Calculated properties

When the Hf_Si substitutional defect near the interface of Hf<sub>0.5</sub>Zr<sub>0.5</sub>O<sub>2</sub>(100) in its orthorhombic phase on amorphous SiO<sub>2</sub> (at a depth of 1.2 Å in amorphous SiO<sub>2</sub> from interface 2, 4-fold coordinated by O) is calculated with HSE (remark: one site in one model; a metastable level; its rebonding leaves an atom further out short of a bond; involves a charge at which the stack's own anions bond to each other; this method missed its lab check), the (+2/+1) charge transition level above the VBM of orthorhombic Hf<sub>0.5</sub>Zr<sub>0.5</sub>O<sub>2</sub> is 1.44 eV, the (+2/+1) thermodynamic charge transition level referenced to the conduction-band minimum of orthorhombic Hf<sub>0.5</sub>Zr<sub>0.5</sub>O<sub>2</sub>, positive downward is 4.13 eV, the +2/+1 trap level above the valence band edge of amorphous SiO<sub>2</sub> is 1.92 eV and the energy from the +2/+1 transition level up to the amorphous SiO<sub>2</sub> CBM is 5.55 eV.

We ran TASK on an O vacancy near the interface of orthorhombic Hf0.5Zr0.5O2(100) on amorphous Al2O3 (1.0 Å into the amorphous Al2O3 from interface 2, at a site bonded to 2 Al + 1 Zr) (remark: one site in one model; the same calculation in HSE06 missed its lab check) and found that its (+1/0) charge transition level above the VBM of orthorhombic Hf<sub>0.5</sub>Zr<sub>0.5</sub>O<sub>2</sub> is 3.37 eV.